Q: What does r2SCAN give for an O atom (bonded to 1 In and 2 Ga at 1.91 to 2.11 Å) in indium gallium oxide (amorphous, 1 In per 2 Ga) (no defects, quench #7) (remark: such values missed their lab check; a learned potential made the glass)?
A: The nuclear quadrupole coupling constant C_Q of ¹⁷O is 4.44 MHz and the quadrupolar asymmetry is 0.72.

Task: estimate the PBEsol result for the band of the bend of OH bonded to Al (mixed with the Al-O stretch of OH bonded to Al; 3 modes per cell) at the reacting site before the step O-H* + Hf(NMe2)4 → O-Hf(NMe2)3* + HNMe2 on AlN(101̄0) passivated with one OH group on every outermost Al and one H atom on every outermost N (cell area 0.9 nm²) (remark: not checked against measurements).
Answer: absolute IR intensity A per cell (E-field perpendicular to the surface) 58 km/mol

Task: estimate the finite-field PBEsol result for those unreacted Si-H bonds that were held in place (3 per cell) around the step N-H* + Hf(NEtMe)4 → N-Hf(NEtMe)3* + HNEtMe on NH₂/H-terminated Si(100)-(2×1) (one of each per dimer, all NH₂ on the same side of the dimer row) (cell area 1.2 nm²) (remark: not checked against measurements; each bond is taken as a local mode).
Answer: summed IR stretch intensity (before the step, E ⊥ surface) 52 km/mol

Task: estimate the HSE06 result for Ni at an interstitial site (Niᵢ) in ceria (CeO₂) (Fm3̄m, No. 225) (remark: a lower state may be missing; this method missed its lab check on levels).
Answer: spectral width of the emission at room temperature (h⁺ capture, initial q = +1) 0.67 eV

Task: estimate the r2SCAN+rVV10 result for EtSH adsorbed on bare diamond(100), with symmetric dimers (2×1) (coverage 0.99 per nm², intact) (remark: a lower magnetic state wasn't used; at best metastable, as a reacted form is lower in r2SCAN+rVV10).
Answer: deformation energy of the surface 0.15 eV, adsorbate strain energy (distortion/interaction analysis) 0.07 eV, interaction energy between the distorted adsorbate and distorted surface -0.79 eV and adsorption energy contribution from nonlocal vdW correlation -0.32 eV

Q: What does PBE0-D3(BJ)/SMD//B3LYP-D4 give for the aqueous cleavage of the Si-N bond of Si(SiH3)2(NH2)-NHSiH3 (a cluster model of silicon-rich nitride) by OH⁻ (3 further explicit waters, etchant at 1 mol/L, associative path) (remark: this method missed its lab check; ωB97M-V's Si-N barriers are far below those from measured etch rates)?
A: The ΔG‡ at 25 °C (maximum rise in G from the reactants or any prior minimum) is 60.5 kJ mol⁻¹ and the log10 of the Eyring rate constant per bond (s⁻¹) at 25 °C and 1 M etchant is 2.2.

Task: estimate the RPBE result for W substituting for Si at the Σ9 (221)[1-10] symmetric tilt grain boundary in fluorite CoSi2 (one solute atom per 1.27 nm²) (remark: not checked against measurements; the solute relaxes over 1 Å off that site).
Answer: energy change on moving the solute from a substitutional site in bulk CoSi₂ to the most stable segregation site -0.88 eV

Q: What does PBEsol on HSE06 geometries give for the complex formed by Al replacing Ge and Ga replacing Ge (Al_{Ge}–Ga_{Ge}) in rutile GeO₂ (charge 0, spin 1, about Cs symmetry, nucleus: Al with 6 O at 1.84 to 2.00 Å, part of the defect, 2.0 Å from the atom with the most spin) (remark: not a gapped ground state in this method; the isotropic part lacks core polarization)?
A: The a_iso(²⁷Al) is -6.74 MHz and the ²⁷Al anisotropic hyperfine constant b (A∥ = a + 2b) is 0.25 MHz.

Q: What does DD-PBE0 on HSE06 geometries give for Cr replacing Si (Cr_{Si}) in 3C-SiC (F4̄3m, No. 216) (3C polytype, charge 0, spin 1, about Td symmetry, nucleus: Si with 4 C at 1.89 Å, 5.34 Å from the atom with the most spin, mean of 12 alike) (remark: the isotropic part lacks core polarization)?
A: The isotropic part of the ²⁹Si hyperfine tensor is -0.45 MHz and the axial component b of the ²⁹Si hyperfine tensor (A∥ = a + 2b) is -0.09 MHz.

Q: What does r2SCAN give for the complex formed by Ti replacing Hf and H at an interstitial site (Ti_{Hf}–Hᵢ) in monoclinic HfO₂ (P2₁/c, No. 14) (charge 0, C1 symmetry, local vibrational mode: the 3rd highest of 3, a bend or wag of H across its bond to O) (remark: may lie within the host's longitudinal optical band)?
A: The harmonic wavenumber shift Δν for ¹⁸O-for-¹⁶O substitution at one oxygen atom 0.98 Å from the defect's hydrogen is -2.3 1/cm.

Task: estimate the ωB97M-V/SMD//B3LYP-D4 result for the aqueous Si–Ge oxidation reaction between H₂SO₅ and the SiH₃–GeH₃ molecular cluster model of SiGe (3 extra explicit H2O, preassociated etchant at 1 mol/L, concerted oxidation) (remark: this method missed its lab check; the change with temperature is unreliable; ωB97M-V's barriers for Ge and SiGe are far above those from measured etch rates).
Answer: ΔG‡ at 80 °C (maximum rise in G from the reactants or any prior minimum) 143.2 kJ mol⁻¹, log10 of the per-bond transition state theory rate in s⁻¹ at 80 °C with 1 M preformed etchant complex -8.3, ΔG‡ at 130 °C (maximum rise in G from the reactants or any prior minimum) 151.9 kJ mol⁻¹ and log10 of the per-bond transition state theory rate in s⁻¹ at 130 °C with 1 M preformed etchant complex -6.8

Q: What does r2SCAN on HSE06 geometries give for Rh at an interstitial site (Rhᵢ) in corundum (Al₂O₃) (charge +2, spin 1/2, about Ci symmetry, nucleus: Al with 6 O at 1.80 to 2.10 Å, 2.86 Å from the atom with the most spin, mean of 2 alike)?
A: The ²⁷Al nuclear quadrupole coupling constant (NQCC) is 2.62 MHz and the net spin within the atom's Voronoi cell is -0.001 electrons.

Q: What does r2SCAN give for an O atom (bonded to 2 Ga and 1 Zn; 2.62 Å from the defect) at interstitial H (charge -1; as H on metal; nearest metals Ga at 1.5 Å, Ga at 2.7 Å, Ga at 2.8 Å, Ga at 3.2 Å and Zn at 3.3 Å) in a-InGaZnO₄ (low density, 5.53 g/cc) (remark: not checked against measurements; a learned potential made the glass; usually not the lowest form at this charge; includes a lasting rearrangement of the glass; without the cell's charged background, about 0.2 eV higher per unit of positive charge; with the core hole its sign may differ)?
A: The initial-state O 1s core-level binding energy shift relative to the O average in the defect-free film is -0.07 eV and the initial-state contribution to the O 1s binding energy shift, referenced to the same atom with no defect present is -0.31 eV.

Task: estimate the r2SCAN+rVV10 result for the HfSSe/GaSe (top/bottom) heterobilayer, AbbA BcA, HfSSe layer sequence Se-Hf-S from below (sites labeled bottom to top, uppercase for anions and lowercase for cations, strained to the same lattice parameter) (remark: not checked against measurements).
Answer: energy of the top of the valence band measured from the vacuum level on the upper side, at 0.17 of the distance from Γ to K -5.954 eV, contribution of layer 1 from the bottom to the valence band maximum 85 %, contribution of layer 2 from the bottom to the valence band maximum 15 %, CB edge position (M point) vs. top vacuum level -4.937 eV, contribution of layer 1 from the bottom to the conduction band minimum 0.00 % and contribution of layer 2 from the bottom to the conduction band minimum 100 %

Task: estimate the r2SCAN result for an O atom (bonded to 4 In; 2.94 Å from the defect) (the higher in coupling of 2 such) at an O vacancy holding two H (charge 0; as two H on metals; the missing O was bonded to 4 In; nearest metals In at 2.2 Å, In at 2.2 Å, In at 2.2 Å, In at 2.4 Å and In at 3.7 Å) in indium gallium oxide (amorphous, 3 In per 1 Ga) (remark: such values missed their lab check; a learned potential made the glass).
Answer: nuclear quadrupole coupling constant C_Q of ¹⁷O 2.05 MHz and quadrupolar asymmetry 0.73

Q: What does HISS + one-dimensional multiphonon theory with HSE06 coupling give for C on Si's site next to Ge on Si's site in β-Si3N4 (P63/m) (net spin 1 μB at charge -1 and 0 μB at charge -2) (remark: from an extrapolated curve; other routes probably dominate; such values missed their lab check badly, and real capture can be far faster)?
A: The hole-capture cross section of the -2 charge state at room temperature, direct multiphonon process is 9e-21 cm².

Task: estimate the r2SCAN result for the oxygen vacancy near the interface between a HfO₂/SiO₂ stack and Si₀.₇₅Ge₀.₂₅(001) strained to the silicon lattice (depth 2.5 Å into a-SiO₂ above interface 1, the upper Si₀.₇₅Ge₀.₂₅(001) face, bonded to 2 Si) (remark: one site in one model; the same calculation in HSE06 missed its lab check).
Answer: effective electron correlation energy, U_eff, of the defect in charge state +1 -2.01 eV

Q: What does HSE06 on r2SCAN+rVV10 geometries give for Zn/W-codoped ZrO₂ in the antipolar Pbca phase, 6.25 cation% Zn and 6.25 cation% W (relaxed lattice parameters and positions (zero stress), one Zr₂₈Zn₂W₂O₆₄ SQS, no configurational averaging) (remark: not checked against measurements)?
A: The calculated E_gap (counting any defect levels) is 3.93 eV.

Task: estimate the rev-vdW-DF2 result for the HI adsorbate on Ir(111) precovered with ethylcyclopentadienyl at an areal density of 1.9 nm⁻² (surface cell area 1.61 nm²) (remark: this method missed its lab check on clean surfaces; an adsorbed state may be short-lived; the clean surface was searched harder than the layer; the clean surface's cell may differ in width; it binds differently on the clean surface).
Answer: ΔE_ads relative to the clean surface (positive = weaker adsorption) 0.24 eV

Q: What does ωB97M-V/SMD//B3LYP-D4 with no outer waters give for the aqueous equilibrium [Hf(HPO4)(H2O)6]²⁺ + H3PO4 ⇌ [Hf(H2PO4)2(H2O)6]²⁺ (ligand, in any protonation state: phosphate) (remark: not checked against measurements, and ωB97M-V/SMD's mean absolute error on binding constants is 9.3 log units)?
A: The decadic logarithm of Keq at 25 °C is 6.8 and the standard free energy of reaction (ΔG°_r, 25 °C) is -38.8 kJ mol⁻¹.

Task: estimate the r2SCAN ΔSCF on HSE06 geometries result for a Zr atom (bonded to 6 O at 2.05 to 2.60 Å; 2.1 Å from the defect's centre; 1.6 Å into the amorphous ZrO2 from the interface) at an O vacancy (charge 0; 1.8 Å into the amorphous ZrO2 from the interface) in a stack of amorphous ZrO2 on amorphous Al2O3 (remark: atoms' shifts narrowly missed their lab check; one small model of the interface).
Answer: Zr 3d core-level shift with respect to the mean binding energy in the interior of a-ZrO₂ without the defect -1.19 eV

Q: What does HSE06 give for Si on La's site in hexagonal La2O3 (P-3m1) (net spin 1 μB at charge 0 and 0 μB at charge -1, in a metastable form at charge -1) (remark: one charge is never the lowest (negative U); depends on the cell's size; the host also self-traps holes; such values missed their lab check)?
A: The spectral width of the emission at T = 0 K (h⁺ capture, initial q = -1) is 0.42 eV.

Task: estimate the harmonic transition-state theory on r2SCAN+rVV10//rev-vdW-DF2 result for the reaction (CH3)2NNH2* → N(CH3)2* + NH2* on Ru(0001) precovered with 1.9 (MeCp) per nm² (1.59 nm² cell) (remark: the same calculation in rev-vdW-DF2 missed its lab check on clean surfaces' barriers; may be too fast, as any rise to the separated fragments isn't counted).
Answer: log₁₀ of the forward rate constant kf (s⁻¹) at 200 °C 9.6, log₁₀ of the forward rate constant kf (s⁻¹) at 300 °C 10.2 and log₁₀ of the forward rate constant kf (s⁻¹) at 400 °C 10.7

Task: estimate the ωB97X-D3(BJ) result for the protolytic elimination of HCl from HfCl₂F₂ + HF to form HfClF₃ in the gas phase.
Answer: new Hf–F bond length in the first product 1.90 Å, Hf–F Mayer bond order in the first product (new bond) 1.00, Hirshfeld partial charge on the Hf atom of the first product 0.96 e, length of the newly formed H–Cl bond in the second product 1.28 Å and BO_Mayer(H–Cl) of the new bond in product 2 0.99

Q: What does HSE06-D3(BJ)//r2SCAN+rVV10 give for the ligand transfer F* + Zn(acac)2 → acac* + ZnF(acac), which hands acac to the added Al atom (originally bonded to 5 F) on α-AlF₃(011̄2) + 1 AlF₃ (1.92 nm² surface cell) (remark: not checked against measurements; the product has a lower form)?
A: The ΔE_reaction, most strongly bound state found to noninteracting products is 2.91 eV.

Q: What does HSE06 give for Ru replacing Zr (Ru_{Zr}) in monoclinic ZrO₂ (charge -1, spin 1/2, about C1 symmetry, nucleus: Zr with 7 O at 2.05 to 2.27 Å, 3.17 Å from the atom with the most spin) (remark: hardly checked against measurements for such a metal; the isotropic part is numerically unsure by about 3 MHz; the isotropic part lacks core polarization)?
A: The zirconium-91 principal hyperfine coupling (smallest in magnitude) is -10.8 MHz, the zirconium-91 principal hyperfine coupling (intermediate in magnitude) is -11.7 MHz and the A(⁹¹Zr) principal value (largest in magnitude) is -13.4 MHz.

Task: estimate the rev-vdW-DF2 result for an ordered monolayer of the sulfonic acid C12H26O3S (R-SO3H → RSO3* + H*, R = dodecyl, H* on a surface anion) on adsorbate-free rutile-type SnO₂(110) (surface density 2.33 molecules per nm², 1 in each cell) (remark: this kind of calculation missed its lab check; sensitive to the slab's thickness).
Answer: z_max(molecules) − z_max(uncoated surface), excluding H atoms 8.4 Å

Task: estimate the rev-vdW-DF2 result for an adatom of Al on free-standing monolayer 1T-SnS2 (remark: a further charge may be stable).
Answer: thermodynamically stable charge state with the Fermi level at mid-gap 1 e

Task: estimate the r2SCAN result for the 16 O atoms (those within 4 Å of the defect) at an O vacancy with one H 2.5 Å away (charge -1; as H on metal; the missing O was bonded to 2 Ga and 1 Zn; the metals nearest to the vacant site are Ga at 1.4 Å, Zn at 1.6 Å, Ga at 2.9 Å, Ga at 3.4 Å and Zn at 3.4 Å) in amorphous In-Ga-Zn-O (In:Ga:Zn = 2:3:1) (remark: not checked against measurements; a learned potential made the glass; metals trap two of the electrons, and in HSE06 such forms are almost never as stable as charge +1; without the cell's charged background, about 0.2 eV higher per unit of positive charge).
Answer: average defect-induced change in the initial-state O 1s binding energy of the same atoms -0.13 eV

Q: What does r2SCAN give for a single additional Cd atom in orthorhombic NiSi (Pnma, No. 62) (on a Ni site, having kicked out the Ni atom)?
A: The q_Bader(Cd) is 0.21 e, the μ(Cd) is 0 μ_B, the relaxation volume is 25.3 Å³, the d_min(Cd-Si) is 2.49 Å and the d_min(Cd-Ni) is 2.51 Å.

Task: estimate the HSE06 ΔSCF on r2SCAN geometries result for a Ga atom (neighbours O at 1.84, 1.87 and 1.92 Å; H at 1.54 Å; nearest metal Ga at 3.06 Å; 1.54 Å from the defect) at an O vacancy holding two H (charge 0; as two H on metals; the missing O was bonded to 1 Ga and 3 Zn; nearest metals Zn at 2.0 Å, Ga at 2.2 Å, Zn at 2.3 Å, Zn at 2.3 Å and Ga at 3.3 Å) in gallium zinc oxide (amorphous, 1 Ga per 2 Zn) (remark: not checked against measurements; a learned potential made the glass).
Answer: Ga 2p XPS binding energy shift vs. the mean over Ga atoms in the defect-free film -0.09 eV

Q: What does r2SCAN ΔSCF give for an O atom (neighbours Zn at 1.84 Å (which has 4 O), Ga at 1.87 Å (4 O), In at 2.16 Å (6 O); 2.16 Å from the defect) at an O vacancy (charge +2; the missing O was bonded to 1 In, 1 Ga and 1 Zn; nearest metals In at 2.1 Å, Ga at 2.1 Å, Zn at 2.4 Å, In at 3.2 Å and Ga at 3.3 Å) in amorphous In-Ga-Zn-O (In:Ga:Zn = 3:1:1) (remark: not checked against measurements; a learned potential made the glass; without the cell's charged background, about 0.2 eV higher per unit of positive charge)?
A: The O 1s XPS binding energy shift vs. the mean over O atoms in the defect-free film is 0.28 eV.